Pt3Sn4Se4 (space group P1)
functional: r²SCAN+rVV10
calculated Eg (direct): 0.70 eV